formula; system; method; remark; result
Mg-doped Si₃Ge (P-4m2, 6.25% of Ge sites substituted, 7.5×10²⁰ cm⁻³); ordered alloy, periodic array of neutral dopants, at the undoped r2SCAN lattice, no spin-orbit coupling; HSE06 on r²SCAN geometries; "not checked against measurements; its carriers are neither clearly free nor bound; the valence band edge is ill-defined"; "calculated average energy of the next-to-lowest minority-spin dopant-induced band in the gap, from the valence band edge 0.41 eV; calculated bottom of the second-lowest minority-spin impurity band in the forbidden gap, referenced to the valence band top 0.23 eV; calculated E_top of the second-lowest minority-spin gap impurity band, referenced to EV 0.52 eV; filled fraction of the second-lowest in-gap impurity band (minority spin) 2 %; magnesium fraction of the 2nd-lowest minority-spin impurity band in the gap 5 %; 2nd-lowest minority-spin in-gap IB weight on Mg's neighbors 31 %"
Tl-substituted 4H-SiC (P63mc, dopant concentration 7.6×10²⁰ cm⁻³, 1.56% of C positions); periodic array of neutral dopants, site beside 4 Si (hexagonal), at the undoped r2SCAN lattice, site symmetry 3m, no spin-orbit coupling; TASK on r²SCAN geometries; "not checked against measurements; another form is close in energy, and other methods may prefer it"; "calculated average energy of the next-to-lowest minority-spin dopant-induced band in the gap, from the valence band edge 1.94 eV; calculated bottom of the second-lowest minority-spin impurity band in the forbidden gap, referenced to the valence band top 1.66 eV; calculated E_top of the second-lowest minority-spin gap impurity band, referenced to EV 2.18 eV; filled fraction of the second-lowest in-gap impurity band (minority spin) 50 %; thallium fraction of the 2nd-lowest minority-spin impurity band in the gap 33 %; 2nd-lowest minority-spin in-gap IB weight on Tl's neighbors 25 %"
4H-SiC (space group P6₃mc) in which Mg replaces 6.25% of the Si atoms (3.0×10²¹ cm⁻³); periodic array of neutral dopants, site beside 4 C (quasi-cubic), at the undoped r2SCAN lattice, site symmetry 3m, no spin-orbit coupling; HSE06 on r²SCAN geometries; "not checked against measurements; another form is close in energy, and other methods may prefer it; the valence band edge is ill-defined"; "calculated average energy of the next-to-lowest minority-spin dopant-induced band in the gap, from the valence band edge 1.82 eV; calculated bottom of the second-lowest minority-spin impurity band in the forbidden gap, referenced to the valence band top 1.21 eV; calculated E_top of the second-lowest minority-spin gap impurity band, referenced to EV 2.18 eV; filled fraction of the second-lowest in-gap impurity band (minority spin) 0.0 %; magnesium fraction of the 2nd-lowest minority-spin impurity band in the gap 9 %; 2nd-lowest minority-spin in-gap IB weight on Mg's neighbors 69 %"
Be-substituted 4H-SiC (P63mc, dopant concentration 7.6×10²⁰ cm⁻³, 1.56% of C positions); periodic array of neutral dopants, site beside 4 Si (quasi-cubic), at the undoped r2SCAN lattice, site symmetry 3m, no spin-orbit coupling; DFT (r2SCAN); "not checked against measurements; another form is close in energy, and other methods may prefer it; the valence band edge is ill-defined"; "calculated average energy of the next-to-lowest minority-spin dopant-induced band in the gap, from the valence band edge 1.46 eV; calculated bottom of the second-lowest minority-spin impurity band in the forbidden gap, referenced to the valence band top 1.22 eV; calculated E_top of the second-lowest minority-spin gap impurity band, referenced to EV 1.66 eV; filled fraction of the second-lowest in-gap impurity band (minority spin) 0.0 %; beryllium fraction of the 2nd-lowest minority-spin impurity band in the gap 24 %; 2nd-lowest minority-spin in-gap IB weight on Be's neighbors 33 %"